Calculations on Se substituting for Si in orthorhombic SiS2 (Ibam) (1 in 12) with LDA (remark: doubtful: it includes the strain energy of another functional's geometry) yield a substitution energy E_sub of 3.55 eV.
Calculations on Zn substituting for B (next to 2 N) in B5N2P2As (I-4m2) (1 in 25) with LDA (remark: doubtful: it includes the strain energy of another functional's geometry) yield a substitution energy E_sub of 0.35 eV.
With r²SCAN+D3(BJ)-ATM, we obtain for Se substituting for O (4-fold site) in LuTaO4 (P2/c) (1 in 16) a substitution energy E_sub of 5.74 eV.
With HSE06, we obtain for a Cd dopant on a Mo site in scheelite-type MoBaO4 (I4_1/a) (on 1 of 4 sublattice sites) a substitution energy E_sub of 11.99 eV.
Calculations on a Si dopant on a Ge site in orthorhombic Sc5Ge2Te2 (Cmce) (on 1 of 8 sublattice sites) with PBEsol yield a substitution energy E_sub of 0.11 eV.
Calculations on a Cu dopant on a Pd site (4-fold site) in orthorhombic lanthanum palladium silver phosphide (La2Pd3AgP4) (C222) (on 1 of 9 sublattice sites) with vdW-DF2 yield a substitution energy E_sub of 0.59 eV.
Calculations on an O dopant on a F site (6-fold site) in layered perovskite ZnK2F4 (on 1 of 20 sublattice sites) with PBEsol yield a substitution energy E_sub of 3.83 eV.
Calculations on an In dopant on a Hg site (site 2 of 2) in trigonal magnesium mercury zinc telluride (MgHg2Zn3Te6) (P3m1) (on 1 of 8 sublattice sites) with optB88-vdW (remark: doubtful: it includes the strain energy of another functional's geometry) yield a substitution energy E_sub of -0.02 eV.
With BLYP, we obtain for Si substituting for Ga (site 2 of 3) in Y2IrPd3Ga4 (P-4m2) (1 in 12) (remark: doubtful: it includes the strain energy of another functional's geometry) a substitution energy E_sub of 0.18 eV.
Calculations on Si substituting for As in MgPd7As2Te2 (I4/mmm) (1 in 4) with TM (remark: doubtful: it includes the strain energy of another functional's geometry) yield a substitution energy E_sub of 0.12 eV.
Calculations on Mg substituting for In (5-fold site) in CaAg2In2 (Fmmm) (1 in 12) with SG4 (remark: doubtful: it includes the strain energy of another functional's geometry) yield a substitution energy E_sub of 0.33 eV.
With HSE06+D3(BJ), we obtain for Mg substituting for Ca in Ca2Bi2Se5 (P-3m1) (1 in 8) a substitution energy E_sub of 1.84 eV.
Calculations on a Cu dopant on an Ag site in monoclinic Ag-Zn compound Ag4Zn (C2/m) (on 1 of 24 sublattice sites) with PBEsol yield a substitution energy E_sub of 0.24 eV.
Calculations on a Pb dopant on a Sr site (10-fold site) in orthorhombic strontium ruthenium oxide (SrRuO3) (C222_1) (on 1 of 8 sublattice sites) with TM (remark: doubtful: it includes the strain energy of another functional's geometry) yield a substitution energy E_sub of 4.15 eV.
With r2SCAN, we obtain for a Be dopant on an Al site in cubic Mo-Al compound MoAl12 (Im-3) (on 1 of 48 sublattice sites) (remark: doubtful) a substitution energy E_sub of 0.84 eV.
Calculations on In substituting for Mg in MgRhSb (F-43m) (1 in 8) with r²SCAN+D3(BJ) yield a substitution energy E_sub of 0.40 eV.
With HSE06, we obtain for an I dopant on a Te site in tetragonal AuBa2Te2F2 (P-4m2) (on 1 of 8 sublattice sites) (remark: doubtful: it includes the strain energy of another functional's geometry) a substitution energy E_sub of -1.42 eV.
Calculations on a Cd dopant on a Si site in trigonal InSiTe3 (P-31m) (on 1 of 6 sublattice sites) with LDA (remark: doubtful: it includes the strain energy of another functional's geometry) yield a substitution energy E_sub of 1.23 eV.
Calculations on a Mg dopant on a Ru site in orthorhombic ruthenium boride (RuB2) (Pmmn) (on 1 of 8 sublattice sites) with HSE06 (remark: doubtful: it includes the strain energy of another functional's geometry) yield a substitution energy E_sub of 3.05 eV.
Calculations on an Ag dopant on a Pb site in a sheet of PbFAt (on 1 of 8 sublattice sites) with PBEsol yield a substitution energy E_sub of 2.00 eV.
Calculations on an As dopant on a Bi site in trigonal Zr-Cu-Bi compound Zr6CuBi2 (P31m) (on 1 of 6 sublattice sites) with PBEsol yield a substitution energy E_sub of -1.36 eV.
With BEEF-vdW, we obtain for an In dopant on a Si site in rhombohedral HfGe2Si3N8 (R-3m) (on 1 of 6 sublattice sites) (remark: doubtful: it includes the strain energy of another functional's geometry) a substitution energy E_sub of 5.08 eV.
Calculations on an Al dopant on a Zn site (site 2 of 3) in monoclinic Ca-Sc-Zn compound CaSc2Zn9 (C2/m) (on 1 of 27 sublattice sites) with PBEsol yield a substitution energy E_sub of 0.00 eV.
Calculations on Cl substituting for Se in Cd2HgS2Se (Imm2) (1 in 5) with MACE-MPA-0 (machine-learned potential) yield a substitution energy E_sub of -0.52 eV.
Calculations on a B dopant on a N site (next to 6 Mo) in trigonal niobium molybdenum chromium nitride (NbMo2CrN4) (P3m1) (on 1 of 16 sublattice sites) with PBEsol yield a substitution energy E_sub of 0.48 eV.
Calculations on Bi substituting for Sb (site 2 of 2) in CaRhSb2 (R3m) (1 in 16) with MACE-MPA-0 (machine-learned potential) yield a substitution energy E_sub of 0.37 eV.
Calculations on Nb substituting for Ti in TiCl2 (Fmm2) (1 in 12) with SevenNet-l3i5 (machine-learned potential) (remark: doubtful: it includes the strain energy of another functional's geometry) yield a substitution energy E_sub of 1.02 eV.
Calculations on a Br dopant on a Se site (site 5 of 7) in trigonal ZrHf3Se7Te (P3m1) (on 1 of 21 sublattice sites) with PET-OMat-S (machine-learned potential) (remark: doubtful: it includes the strain energy of another functional's geometry) yield a substitution energy E_sub of -0.07 eV.
Calculations on a Cd dopant on a Bi site in hexagonal Gd-Fe-Bi compound Gd6FeBi2 (P-62m) (on 1 of 6 sublattice sites) with PBEsol (remark: doubtful) yield a substitution energy E_sub of 1.66 eV.
Calculations on an Au dopant on an Ag site in rhombohedral Ca-Ag-Zn-Ga compound Ca4Ag2ZnGa (R-3m) (on 1 of 8 sublattice sites) with MACE-MPA-0 (machine-learned potential) yield a substitution energy E_sub of -0.93 eV.
With r2SCAN, we obtain for a Mo dopant on a Ge site in cubic iron cobalt germanide (Fe2CoGe) (F-43m) (on 1 of 8 sublattice sites) a substitution energy E_sub of 0.72 eV.
Calculations on a C dopant on a B site in monoclinic Ru2Y2BSi2 (C2/m) (on 1 of 4 sublattice sites) with HSE06 (remark: doubtful: it includes the strain energy of another functional's geometry) yield a substitution energy E_sub of 0.35 eV.